Calculated properties

compound	symmetry	system	method	calculated widest gap near the Fermi level [eV]	calculated gap between filled and empty levels [eV]
In5P3Sb2	C2	neutral In vacancy (site 3 of 3), 40-atom cell	r²SCAN+SOC	0.423	0.000